Simulation summary

[r²SCAN] B at the Σ7 (321)[-111] symmetric tilt grain boundary in bcc W, one solute atom per 0.94 nm² (remark: not checked against measurements): ΔE_seg,FS of an interstitial solute from bulk W, no solute repositioning after cleavage (negative if bound) = -2.71 eV